Q: What does LAK on r2SCAN geometries give for an O atom (bonded to 4 In at 2.10 to 2.53 Å) in amorphous In2O3 (defect-free, quenched sample 1) (remark: such values missed their lab check; a learned potential made the glass)?
A: The ¹⁷O quadrupole coupling constant (C_Q) is 4.32 MHz.

Q: What does ωB97M-V//r2SCAN+rVV10 give for NF₃ adsorbed on amorphous Si₃N₄ (NH₂: 4.3 nm⁻², NH: 4.3 nm⁻²) (coverage 0.86 per nm², reacted: split into N2 (with N from the surface, unbound), 2 × F (on Si) and HF (with H from the surface, unbound), 3 F-N bonds opened) (remark: not checked against measurements; one small patch, and a learned potential made the glass; the surface is metastable, as it has a lower form; other products may be lower)?
A: The E_ads for reactive adsorption from the gas phase (negative if exothermic) is -8.82 eV.

Q: What does LC-ωPBE-D3(BJ)/SMD//B3LYP-D4 give for Ge-Ge bond breaking by HF in aqueous germanium etching (cluster model Ge(GeH₃)₂F-GeH₃) (3 further explicit waters, etchant at 1 mol/L, direct path with no adduct) (remark: this method missed its lab check; ωB97M-V's barriers for Ge and SiGe are far above those from measured etch rates)?
A: The largest free energy barrier at 25 °C measured from the reactants or any preceding minimum is 159.2 kJ mol⁻¹ and the log10 of the per-bond transition state theory rate in s⁻¹ at 25 °C in 1 M etchant is -15.1.

Q: What does ωB97M-V//ωB97X-D3(BJ) give for the gas-phase EI fragmentation HNO + e⁻ → [NO]⁺ + H + 2e⁻ (remark: not checked against measurements)?
A: The reaction threshold energy from thermochemistry at 0 K is 11.33 eV.

Q: What does r2SCAN on r2SCAN+rVV10 geometries give for an F atom (bonded to Zr of the surface; accepting an H bond from O; one of 2 alike) of reacted ClF3 (split into ClF (on O) and 2 × F (on Zr)) on (1̄11)-oriented monoclinic ZrO₂ after surface hydroxylation (4.5 × 10¹⁴ OH/cm² in bridging sites) (coverage 0.75 per nm²) (remark: other products may be lower)?
A: The ground-state QTAIM charge of F is -0.74 e, the QTAIM charge of F in the presence of the core hole, including the hole's charge is 0.00 e, the gain in QTAIM electron population of the adsorbate due to the core hole (exaggerates the charge transfer) is 0.22 and the CLS_max − CLS_min for F 1s over like atoms (initial state) is 0.07 eV.

Q: What does CCSD(T)//ωB97X-D3(BJ) give for the gas-phase oxidative addition Ir(MeCp) + SiH4 → IrH(MeCp)(SiH3) (remark: the same calculation in ωB97M-V missed its lab check on transition metals' reaction enthalpies; strong spin-orbit coupling is left out)?
A: The molar reaction enthalpy ΔrH at T = 298 K is -315.1 kJ mol⁻¹.

Task: estimate the B2GP-PLYP-D3(BJ)//ωB97X-D3(BJ) result for the gas-phase ion-pair formation e⁻ + GaCl(NH3) → Ga(NH3)⁺ + Cl⁻ + e⁻ (remark: not checked against measurements).
Answer: reaction threshold energy from thermochemistry at 0 K 6.20 eV

Q: What does DFT-r2SCAN give for the Σ27 (552)[1-10] symmetric tilt grain boundary in fcc Ir (remark: this method missed its lab check)?
A: The grain boundary energy per unit area is 1.492 J/m² and the Vxs/A is 0.33 angstrom.

Q: What does HISS give for a regular Si-Si bond with added H and OH near the interface of nitrided SiO2 on Si(001) (1.2 Å into the Si from interface 1) (remark: one site in one model; one charge is only metastable; a lower structure may be missing; its rebonding leaves an atom further out short of a bond; the defect moves or rebonds away from this site; the same calculation in HSE06 missed its lab check)?
A: The energy of the 0/-1 charge transition level above the valence-band maximum of silicon is 3.02 eV, the energy of the 0/-2 charge transition level above the valence-band maximum of silicon is 2.46 eV and the energy of the -1/-2 charge transition level above the valence-band maximum of silicon is 1.90 eV.

Task: estimate the CCSD(T)//ωB97X-D3(BJ) result for SnH(AsH₃)⁻ formation by electron attachment to gas-phase SnH₂(AsH₃) with loss of a neutral hydrogen atom (remark: not checked against measurements).
Answer: reaction threshold energy from thermochemistry at 0 K 1.80 eV

Q: What does PBE0-D3(BJ)/SMD//B3LYP-D4 with no outer waters give for the aqueous equilibrium [HfF2(OH)4]²⁻ + HF ⇌ [HfF3(OH)3]²⁻ + H2O (remark: not checked against measurements, and ωB97M-V/SMD's mean absolute error on binding constants is 8.1 log units)?
A: The decimal logarithm of the equilibrium constant K at 25 °C is 12.2.

Q: What does r2SCAN+rVV10//rev-vdW-DF2 give for the elementary step TiF₂* + H* ⟶ TiF* + HF* on Al-terminated γ-phase TiAl(110) (remark: this method puts whole depositions too far uphill; the energy of spin polarization is rev-vdW-DF2's; the slab's lower magnetic state isn't used)?
A: The ΔE_rxn (species adsorbed separately) is 2.85 eV.

Task: estimate the optB88-vdW//r2SCAN+rVV10 result for the reaction [C4H12NSi]* + Ru(dmbd)(CO)3 → [C4H12NSi]Ru(dmbd)(CO)2* + CO (Ru(dmbd)(CO)3 = tricarbonyl(2,3-dimethylbutadiene)ruthenium) at a full inhibitor layer of bis(dimethylamino)dimethylsilane (bound by SiMe2(NMe2)2 + H* → SiC4H12N* + C2H7N; 2.1 per nm²), less one molecule per cell, on amorphous SiO2 with 4.1 OH per nm² (1.45 nm² cell) (remark: not checked against measurements; a higher saddle may lie on the way; an unconfirmed saddle; one patch of a glass that a learned potential made; the reference layer relaxed to a lower form; the slab has a lower form).
Answer: saddle-point energy relative to the isolated reactants 1.00 eV and barrier height measured from the adsorbed state 1.91 eV

Q: What does DFT (LDA) give for antipolar orthorhombic (Pbca) ZrO₂ with Sc on 6.25% of cation sites, compensating vacancies on 1.56% and uncompensated vacancies on 1.56% of O sites (stress-free, one quasi-random Zr30Sc2O62 cell) (remark: not checked against measurements)?
A: The shortest lattice parameter of the pseudocubic cell is 4.984 angstrom, the middle pseudocubic lattice parameter is 5.032 angstrom and the long-axis lattice parameter of the pseudocubic cell is 5.196 angstrom.

Q: What does B2GP-PLYP-D3(BJ)//ωB97X-D3(BJ) give for gas-phase SnF₄(OH₂) fragmenting into SnF₃(OH₂) and atomic fluorine (remark: not checked against measurements)?
A: The bond dissociation energy at 0 K is 4.68 eV.

Q: What does harmonic transition-state theory on RPBE//rev-vdW-DF2 give for the TaN(101̄1) surface reaction TaNF₄* → TaNF₃* + F* (ε phase, N-terminated slab)?
A: The log10 kf(200 °C) in s⁻¹ is 10.1, the log10 kf(300 °C) in s⁻¹ is 10.6, the log10 kf(400 °C) in s⁻¹ is 10.9 and the log10 of the backward rate constant in site⁻¹ s⁻¹ at 300 °C and unit coverages is 1.9.

Task: estimate the DFT-HSE06 result for O_i defect in amorphous In-Ga-Zn oxide, cation ratio In:Ga:Zn = 1:3:6 (at a site where it rests at charge 0 as a peroxide ion, with O bonded to Zn at 1.97 Å, In at 2.19 Å, and O bonded to Ga at 1.86 Å, Zn at 2.13 Å, Zn at 2.23 Å) (remark: a learned potential made the glass; not checked against measurements, and a related check on crystals missed; one site in one model).
Answer: (0/2-) thermodynamic transition level above the valence band edge 1.38 eV

Task: estimate the DFT-r2SCAN result for an Os substitutional in diamond (C) (net spin 0 μB at charge 0 and 1 μB at charge -1) (remark: one charge would lose its carrier to a band; such energies were too low in their lab check).
Answer: vertical absorption energy for exciting an electron from the defect at charge -1 to the conduction band 0.09 eV and Eem^vert (h⁺ capture, initial q = -1) 4.27 eV

Q: What does ωB97M-V//ωB97X-D3(BJ) give for the gas-phase dissociative electron attachment e⁻ + Mg(NH2)(OiPr) → Mg(OiPr)⁻ + NH2 (remark: not checked against measurements)?
A: The reaction threshold energy from thermochemistry at 0 K is 2.32 eV.

Q: What does DFT-r2SCAN give for a missing Zn atom in InGaZnO₄ [P2/m] (Ga and Zn ordered in rows, charge -2, atom: O with 2 Ga at 1.83 to 1.96 Å and 1 Zn at 1.91 Å, 2.1 Å from the defect)?
A: The O Bader charge q (ground state) is -1.27 e and the change in O Bader charge relative to the perfect crystal is 0.03 e.

Task: estimate the rev-vdW-DF2 result for the step NH₂* + O* → NH* + OH* on Al₃Ta(110) with Al termination (remark: this method missed its lab check).
Answer: Ea relative to separately adsorbed reactants 1.05 eV

Task: estimate the ωB97M-V/SMD//B3LYP-D4 result for the aqueous cleavage of the Ga-O bond of [Ga(OH)3-OSi(OH)3]⁻ (a cluster model of a silicate of Ga) by HF (3 further explicit waters, etchant at 1 mol/L, a path on which the metal first binds the new group) (remark: this method missed its lab check; in ωB97M-V/SMD it lies below a neighboring minimum, so is no barrier from that side; includes the metal's uptake of water; the metal may hold too few waters; forms with a further bridge, which can be much lower, were left out).
Answer: ΔG(TS3, Ga–O cleavage) vs. separated reactants at 25 °C 3.7 kJ mol⁻¹

Q: What does r2SCAN+rVV10 give for a C atom (in C3H9Si; bonded to 3 H and Si; one of 3 alike) of the adsorbed product of the step Si-H* + SiMe3(NMe2) → Si-SiMe3* + HNMe2 on (2×1)-reconstructed Si₀.₅Ge₀.₅(100) with each dimer atom capped by a single H (coverage 0.82 per nm²) (remark: one random arrangement of the alloy; the product may have lower forms)?
A: The r(C-H) is 1.09 angstrom, the r(C-Si) is 1.87 angstrom and the Δz above the uppermost heavy atom of the adsorbate-free surface is 2.8 angstrom.

Task: estimate the HSE06//r2SCAN+rVV10 result for a rearranged form of amorphous Al2O3 with F, after adsorbing 1.8 HF per nm² (1.11 nm² cell) (remark: a rebuilt layer, which a real surface needn't reach; one patch of a glass that a learned potential made).
Answer: energy of the highest occupied electronic state in the slab's upper half, with the vacuum level at zero -9.38 eV and lowest unoccupied state in the upper half of the slab, referenced to the vacuum level -2.82 eV